Calculated properties

The (0 0 1) surface plane of Co3Se4 [C2/m, monoclinic] (slab thickness = 16.1 Å) was studied in DFT-PBE, where its electronic DOS in a window of about ±0.2 eV centered on the Fermi energy equals 0.811 states/eV per atom, its spin polarization near the Fermi level equals -12.79 % and its largest local spin magnetic moment μ_spin equals 0.924 μ_B.
Within DFT-PBEsol, the (10-11) surface plane of GeSb2Te4 [R-3m, rhombohedral] (slab thickness = 3.7 Å) is found to have an electronic DOS in a window of about ±0.2 eV centered on the Fermi energy of 0.507 states/eV per atom.
Within DFT-PBE, CrTiC2 [R-3m, rhombohedral] (remark: doubtful) is found to have an electronic DOS in a window of about ±0.2 eV centered on the Fermi energy of 0.505 states/eV per atom, a Fermi velocity averaged over the Fermi surface of 2.766 10⁵ m/s, an isotropic shear modulus μ (Hill approximation) of 196.8 GPa, a Young's modulus E in the Hill approximation of 480.7 GPa, an elastic modulus C11 of 537.6 GPa and an elastic modulus C12 of 161.6 GPa.
A (0001) film of Fe3Co2 (about 8 Å thick ({111} on the underlying cubic axes), with Pd for the outermost Co) was studied in DFT-PBE, where its electronic DOS in a window of about ±0.2 eV centered on the Fermi energy equals 0.979 states/eV per atom, its spin polarization near the Fermi level equals -71.40 % and its largest local spin magnetic moment μ_spin equals 2.884 μ_B.